* monoclinic HfO2 (space group P21/c), S on O's site, on the O site with 3 Hf neighbours at a mean 2.08 Å, net spin 0 μB at charge +6 and 1 μB at charge +5, in a metastable form at charge +6: HISS (remark: it has rearranged away from the named sites; the same atoms are lower as another defect; one charge is never the lowest (negative U); an unsure charge correction; the host also self-traps holes; such values missed their lab check) vertical photoionization energy (hole release from charge +6) 4.51 eV